Simulation summary

Crystal & System & Theory & Remark & Result \\
\hline
interstitial H in amorphous In2O3 & 180-atom sample no. 6, Fermi level at the conduction band minimum, against ½H2 & r²SCAN & a learned potential made the glass; the activation energy is too high, to judge by measurements & formation plus migration energy for long-range diffusion, from the lowest-energy site, charge state +1 -0.39 eV \\
interstitial hydrogen in amorphous InGaZnO$_4$ quenched at 3 K/ps & 168-atom sample no. 6, Fermi level at the conduction band minimum, against ½H2 & r²SCAN & a learned potential made the glass; the activation energy is too high, to judge by measurements & formation plus migration energy for long-range diffusion, from the lowest-energy site, charge state +1 0.21 eV \\
H at an interstitial site in amorphous In-Zn oxide (In:Zn = 2:1 at. ratio) & 168-atom sample no. 2, Fermi level at the conduction band minimum, against ½H2 & DD-PBE0 & a learned potential made the glass; the activation energy is too high, to judge by measurements & formation plus migration energy for long-range diffusion, from the lowest-energy site, charge state +1 -0.02 eV \\
vacant O site in amorphous In–Ga oxide (In:Ga = 1:5) & 180-atom sample no. 1, Fermi level at the conduction band minimum, against ½O2 & HSE06 (relaxed in HSE06) & a learned potential made the glass; not checked against measurements & formation plus migration energy for long-range diffusion, from the lowest-energy site, charge state +2 4.59 eV \\
H at an interstitial site in amorphous In-Ga-Zn oxide (In:Ga:Zn = 5:1:6 at. ratio) & 162-atom sample no. 5, Fermi level at the conduction band minimum, against ½H2 & r²SCAN & a learned potential made the glass; the activation energy is too high, to judge by measurements & formation plus migration energy for long-range diffusion, from the lowest-energy site, charge state +1 -0.14 eV \\
vacant O site in amorphous In–Zn oxide (In:Zn = 1:1) & 162-atom sample no. 2, Fermi level at the conduction band minimum, against ½O2 & HSE06 & a learned potential made the glass; not checked against measurements & formation plus migration energy for long-range diffusion, from the lowest-energy site, charge state +2 2.85 eV \\
vacant O site in amorphous In–Ga oxide (In:Ga = 2:1) & 180-atom sample no. 5, Fermi level at the conduction band minimum, against ½O2 & DD-PBE0 & a learned potential made the glass; not checked against measurements; corrected for the glass's own relaxation & formation plus migration energy for long-range diffusion, from the lowest-energy site, charge state +2 2.84 eV \\
interstitial H in amorphous In-Zn oxide (In:Zn = 1:3) & mean over samples, Fermi level at the conduction band minimum, against ½H2 & HISS & a learned potential made the glass; the activation energy is too high, to judge by measurements & formation plus migration energy for long-range diffusion, from the lowest-energy site, charge state +1 0.39 eV \\
V_O in amorphous In-Ga-Zn-O (In:Ga:Zn = 2:1:3 at. ratio) & 162-atom sample no. 7, Fermi level at the conduction band minimum, against ½O2 & HSE06 & a learned potential made the glass; not checked against measurements & formation plus migration energy for long-range diffusion, from the lowest-energy site, charge state +2 3.64 eV \\